## monoclinic hafnium oxide, Ca_Hf-V_O pair, charge -2, on the O site with 3 Hf at 2.04 to 2.14 Å
r2SCAN results
remark: such values missed their lab check
O 1s initial-state CLS (binding-energy scale, perfect-crystal reference) of one atom at a distance of 2.3 Å from the defect centre: -0.82 eV
O 1s initial-state CLS (binding-energy scale, perfect-crystal reference) of one atom at a distance of 2.4 Å from the defect centre: -1.05 eV
O 1s initial-state CLS (binding-energy scale, perfect-crystal reference) of one atom at a distance of 2.5 Å from the defect centre: -0.81 eV
O 1s initial-state CLS (binding-energy scale, perfect-crystal reference) of one atom at a distance of 2.6 Å from the defect centre: -0.68 eV
O 1s initial-state CLS (binding-energy scale, perfect-crystal reference) of one atom at a distance of 2.9 Å from the defect centre: -0.19 eV
O 1s binding-energy shift from the defect-free crystal in the initial-state approximation (average of 2 atoms 3.1 Å from the defect center): -0.26 eV

## the reaction Al(CH3)Cl* → Al(CH3)* + Cl* on Rh(100)
RPBE//rev-vdW-DF2 results
remark: the path may rise further; only an estimate, as no saddle converged
activation energy from the adsorbed reactant: 0.48 eV

## α-cristobalite SiO2(101) surface with 4.9 single silanol groups per nm², band of the rock of CH3 bonded to O (6 modes per cell) at the reacting site after the step Hf-O-H* + Ti(OMe)4 → Hf-O-Ti(OMe)3* + MeOH (earlier: HfCl4 binds at O-H and loses Cl as HCl, then H2O replaces the grafted group's Cl with OH, releasing HCl (three times)), 1.6 nm² cell
PBEsol results
remark: such values missed their lab check in r2SCAN+rVV10; the product may have lower forms
intensity-weighted average harmonic wavenumber: 1117 1/cm

## hydroxylated (0001) surface of α-Al2O3 with a bridging OH density of 15.3 nm⁻², surface O atom (bonded to H and 2 Al, and to Al of the adsorbate; donating 2 H bonds to O; level with the adsorbate-free surface's top heavy atom; one of 3 alike) beside intact adsorbed AlI3, coverage 0.73 per nm²
r2SCAN ΔSCF on r2SCAN+rVV10 geometries results
remark: its lab check passed, but had no case like this
BE(O 1s) relative to E_vac of the surface prior to adsorption (single-line experimental calibration): 536.30 eV
O 1s core-level shift with respect to the substrate line: 2.06 eV
initial-state component of the O 1s binding energy shift with respect to the substrate line: 1.65 eV
final-state term of ΔE_B(O 1s) relative to the substrate peak: 0.41 eV

## amorphous InGaZnO4 cooled from the melt at 3 K/ps, In atom (neighbours O at 2.05, 2.11, 2.16, 2.16 and 2.36 Å; nearest metal Ga at 3.03 Å), defect-free, quenched sample 6
r2SCAN ΔSCF results
remark: not checked against measurements; a learned potential made the glass
In 3d chemical shift in binding energy, referenced to the average of all In sites in the defect-free film: 0.33 eV

## the reaction Si3H8* → SiH3SiH2SiH2* + H* on Ni-terminated δ-Ni2Si(100) (axes b < a < c) precovered with 5.7 Cl per nm², 1.05 nm² cell
RPBE//rev-vdW-DF2 results
remark: an adsorbed state may be short-lived; it may split as it lands
activation energy from the adsorbed reactant: 0.86 eV

## SiH3CH3* → CH3* + SiH3* step on Si-terminated tetragonal-phase MoSi2(112) at a N(CH3)2 pre-coverage of 4.0 nm⁻², 1.24 nm² cell
harmonic transition-state theory on rev-vdW-DF2 results
remark: this method missed its lab check on clean surfaces' barriers; the barrier may be too low, as DFT didn't follow the whole path
log10(k_f/s⁻¹) at 200 °C: -6.6
log10(k_f/s⁻¹) at 300 °C: -3.2
log10(k_f/s⁻¹) at 400 °C: -0.8
log10(reaction probability per collision from the gas) at 300 °C, site blocking by the layer ignored: -16.0

## pristine copper (100) substrate, O atom (bonded to O, and to 2 Cu of the surface; one of 2 alike) of intact adsorbed O2, coverage 0.99 per nm²
PBEsol ΔSCF on r2SCAN+rVV10 geometries results
binding energy of the O 1s photoemission line (zero at the Fermi level, calibrated using one measured line): 530.68 eV

## cubic silicon (Fd-3m, #227), cleavage fracture on a (111) plane decorated with P_Si substitutional defects, 3.9 P per nm² or 1 per 2 primitive cells of the plane, neutral cell, cut between atomic planes 2.36 Å apart
r2SCAN results
unrelaxed separation energy at an opening displacement of 2.2 Å: 2.099 J m⁻²
unrelaxed cleavage energy at full separation: 2.204 J m⁻²

## gas-phase dissociative ionization e⁻ + NbF5(NCMe) → NbF4(NCMe)⁺ + F + 2 e⁻, NCMe: acetonitrile
r2SCAN-D4//ωB97X-D3(BJ) results
remark: not checked against measurements
E_th (thermochemical, 0 K): 12.12 eV

## model 3 of an O vacancy near the interface of SiO2 on polar 4H-SiC faces, 3.8 Å into the amorphous SiO2 from interface 1, the Si face, (0001), of 4H-SiC against SiO2, at a site bonded to 2 Si
HSE06 results
remark: one site in one model; the carrier is trapped on other atoms nearby; its rebonding leaves an atom further out short of a bond; this method missed its lab check
one third of the trace of the 29Si hyperfine tensor A, atom with the most spin, charge state +1: -959.1 MHz

## vacancy on an O site with F incorporated, near the interface of Al2O3 on GaAs(001) with As termination, 1.8 Å into the amorphous Al2O3 from interface 1, the upper As-terminated (001) face of GaAs against Al2O3
r2SCAN results
remark: one site in one model; not checked against measurements
binding energy relative to an isolated F atom (positive if bound) with the Fermi level at the valence band maximum of GaAs: 5.96 eV

## splitting of Si(CH3)2(OH)–OSi(OH)3 (a cluster mimicking low-k organosilica) at the Si–O bond by F⁻ in water, 3 further explicit waters, etchant at 1 mol/L, associative path
ωB97M-V/SMD//B3LYP-D4 results
remark: this method missed its lab check
gas-phase electronic energy component of the Gibbs free energy of activation at 25 °C: -99.8 kJ/mol
continuum solvation term of the activation Gibbs energy ΔG‡ at 25 °C: 83.6 kJ/mol
ΔZPE‡ at 25 °C: 20.5 kJ/mol
thermal enthalpy term ΔH‡_therm of the Gibbs energy of activation at 25 °C: -7.5 kJ/mol
−TΔS contribution to ΔG‡ at 25 °C: 73.3 kJ/mol

## interstitial O near the Al2O3/As-terminated In0.5Ga0.5As(001) interface, 0.2 Å into the In0.5Ga0.5As from interface 1, the upper As-terminated (001) face of In0.5Ga0.5As against Al2O3, bonded to 1 Al + 1 As at charge +2, bonded to 1 Al + 1 As at charge 0
r2SCAN results
remark: one site in one model; includes a wider rearrangement of the stack; the same calculation in HSE06 missed its lab check
effective correlation energy U (negative for negative-U behavior), charge state +1: -0.08 eV

## Mo(NH3)I3* → Mo(NH2)I3* + H* on the Mo/N-terminated β-Mo2N(001) surface
optB88-vdW//rev-vdW-DF2 results
remark: this method puts whole depositions too far uphill; close to its periodic image, so may depend on the cell's size; the program warned about an electronic state
ΔE_r (each adsorbed species calculated separately): -1.27 eV

## fluorine-containing Σ = 3 (111)[1-10] symmetrical tilt (coherent twin) boundary in face-centred cubic Ir, substituting for Ir, 1.3 solute atoms per nm²
r2SCAN results
d_min(F-Ir): 2.38 angstrom
Q_Bader of solute F: -0.67 e
increase in normal expansion over the pure, solute-free grain boundary: -0.02 angstrom